LaSc$_{3}$Zn$_{4}$ (P4/mmm, No. 123), scandium-site hafnium (site 2 of 3), 1 in 12 by MS-B86bl → mean density of states in a window of roughly ±0.4 eV centred on E$_{F}$ 0.866 states/eV per atom
beta-LaYbS$_{3}$, lanthanum-site barium, 1 in 6 by r²SCAN+D3(BJ)-ATM → mean density of states in a window of roughly ±0.4 eV centred on E$_{F}$ 2.398 states/eV per atom
NbIr (Pmma), Mo substituting for Nb (site 2 of 2), 1 in 12 by DFT (PBEsol) → mean density of states in a window of roughly ±0.4 eV centred on E$_{F}$ 0.817 states/eV per atom
Zr4CuC2 (Cmcm), neutral B interstitial, 28-atom cell by DFT (r2SCAN) → mean density of states in a window of roughly ±0.4 eV centred on E$_{F}$ 0.551 states/eV per atom